Formula, Symmetry, Functional, Result
C5H8ClN3, C2/m, r2SCAN+rVV10, K0 16 GPa
Ba6BiI5, C2/m, r2SCAN+rVV10, Ba-5d N(EF) per eV per Ba atom 0.90; Bi-6s N(EF) per eV per Bi atom 0.008; Bi-6p N(EF) per eV per Bi atom 0.099; I-5p N(EF) per eV per I atom 0.043
Ba2PdPtO6, P-3m1, r2SCAN, "calculated direct gap Eg,dir with spin-orbit coupling included 1.80 eV"
Rb3NaBe2H8, P-3m1, r2SCAN, m*_DOS (electrons) 0.94 m_e; effective conduction band density of states (300 K) 2.3e+19 cm^-3; splitting between the lowest and second-lowest conduction bands 0.72 eV; effective mass of a hole (m*h) 1.8 m_e; density of states effective mass of holes 2.4 m_e; NV (300 K) 9.3e+19 cm^-3
Ag2Mo3O9(SeO3), P2_1/c, r2SCAN, distance between the nearest molybdenum and oxygen atoms 1.69 Å; distance between the nearest selenium and oxygen atoms 1.71 Å; distance between the nearest silver and oxygen atoms 2.27 Å
Ra3Tc2O7, I4/mmm, r2SCAN, energy above the ground-state hull 7 meV per atom; E_coh 5.45 eV/atom; density 8.90 g cm⁻³; DFT+SOC formation energy -2.386 eV/atom
Zr4C3N, Pm-3m, r2SCAN, spectral reflectance R(λ) at 450 nm 36 %; spectral reflectance R(λ) at 550 nm 34 %; spectral reflectance R(λ) at 633 nm 35 %; spectral reflectance R(λ) at 650 nm 35 %
RbSrPuCl6, P-31c, r2SCAN+U, Pu magnetic moment 4.72 μ_B
La3ScNi8, R3m, r2SCAN, per-atom electron population of the occupied Ni(3d) states 8.8; barycentre of the filled part of the Ni 3d band referenced to the Fermi energy -1.96 eV
Y2RhIr4B4, Fmmm, r2SCAN, Bader partial charge averaged over Y sites 1.81 e; Bader partial charge averaged over Rh sites -0.62 e; Bader partial charge averaged over Ir sites -0.76 e; Bader partial charge averaged over B sites 0.01 e
VCo6Si, P4/mmm, r2SCAN, principal component of the electric field gradient at the vanadium site -1.36 ×10²¹ V/m²; EFG asymmetry parameter η at the V site 0.00; abs(CQ) for V 1.71 MHz; position of the highest-frequency peak in the vanadium NQR spectrum 0.366 MHz; principal component of the electric field gradient at the silicon site -0.21 ×10²¹ V/m²; EFG asymmetry parameter η at the Si site 0.00
HoAuGe, P6_3mc, r2SCAN, spectral reflectance R(λ) at 450 nm 61 %; spectral reflectance R(λ) at 550 nm 61 %; spectral reflectance R(λ) at 633 nm 56 %; spectral reflectance R(λ) at 650 nm 55 %
PdAu2Sb6, P-31m, r2SCAN+rVV10, per-atom electron population of the occupied Pd(4d) states 9.3; barycentre of the filled part of the Pd 4d band referenced to the Fermi energy -3.68 eV; per-atom electron population of the occupied Au(5d) states 9.5; barycentre of the filled part of the Au 5d band referenced to the Fermi energy -5.55 eV; per-atom electron population of the occupied Sb(5s) states 1.8; barycentre of the filled part of the Sb 5s band referenced to the Fermi energy -9.41 eV
AuSbSe, Pmn2_1, r2SCAN+rVV10, volume-normalized absorption cross section of a small nanosphere in water (400–700 nm) 15 μm²/μm³; volume-normalized absorption cross section of a small nanosphere in water (700–1350 nm) 3.6 μm²/μm³
Th11Ru12C18, I-43m, r2SCAN, ε2^inter(3 eV) 13; ε2^inter(5 eV) 8.9
Sc2CuGa, P4/mmm, r2SCAN, elastic tensor component C11 134 GPa; elastic tensor component C12 65.6 GPa; elastic tensor component C13 70.7 GPa; elastic tensor component C33 137 GPa; elastic tensor component C44 68.8 GPa; elastic tensor component C66 63.7 GPa
La2Zn3In2, C2/m, r2SCAN, ε2^inter(3 eV) 12; ε2^inter(5 eV) 7.0
ThNi2Ge2, I4/mmm, r2SCAN, E_f -0.72 eV/atom
CdZnTeSe, I2_12_12_1, r2SCAN+rVV10 shifted to the HSE06 gap, "calculated absorption onset energy minus bandgap 0.06 eV; energy at which direct absorption first reaches 10 per micrometre 3.17 eV; linear absorption coefficient (direct transitions, 589 nm) 4.1 per μm; ideal PCE at 0.5 μm absorber thickness (direct transitions only) 27.5 %"
Ba2Ag3Sn5, P-4m2, r2SCAN, real dielectric function ε1(633 nm) -2.2; imaginary part of the dielectric constant at a wavelength of 633 nm 24
CaPdTe, P63/mmc, r2SCAN, DOS at EF 0.004 per eV per atom
Ba2InGa3Ge4, P-4m2, r2SCAN, per-atom electron population of the occupied Ga(4s) states 1.2; barycentre of the filled part of the Ga 4s band referenced to the Fermi energy -6.52 eV; per-atom electron population of the occupied Ga(4p) states 2.1; barycentre of the filled part of the Ga 4p band referenced to the Fermi energy -4.13 eV; per-atom electron population of the occupied Ge(4s) states 1.4; barycentre of the filled part of the Ge 4s band referenced to the Fermi energy -8.54 eV
SrFe2AmO6, Pmn21, r2SCAN+U, abs(m_spin) on Fe (SOC) 3.87 μ_B; abs(m_spin) on Am (SOC) 4.55 μ_B; net μ_spin (SOC) 4.84 μB per formula unit
Na3Ca2NbS6, C2/m, HSE06, calculated smallest valence-to-conduction band separation at the same k-point 2.09 eV; calculated band gap in the presence of spin-orbit coupling 1.90 eV